We ran r2SCAN+rVV10 shifted to the HSE06 gap on tetragonal Fr2US4 (I4/mmm) and found that its n(0) is 2.60, its clamped-ion dielectric permittivity ε(∞) is 6.74, its real refractive index (589 nm) is 2.07, its Δn(λ → ∞) is 0.251, its birefringence Δn at 589 nm is 1.592 and its direct absorption onset at α = 1 μm⁻¹ is 1.39 eV.